First-principles data

r2SCAN run on Pca2₁ HfO2 with 6.25% Ca on cation sites, compensated by vacancies on 3.12% of O sites, (111) film, 0% biaxial strain, Hf30Ca2O62 SQS cell, single domain, axis 1 = long axis, axis 3 ∥ P (fluorite reference) (remark: not checked against measurements) finished: C44 = 88 GPa, C55 = 77 GPa, C66 = 111 GPa
HSE06 run on polar orthorhombic (Pca21) Hf0.5Zr0.5O2 with Gd on 6.25% of the cation sites and Ta on 6.25% of the cation sites, stress-free, one quasi-random Hf14Zr14Gd2Ta2O64 cell, single domain, axis 1 the long one and 3 along the polarization as counted from fluorite (remark: not checked against measurements) finished: C44 = 91 GPa, C55 = 82 GPa, C66 = 123 GPa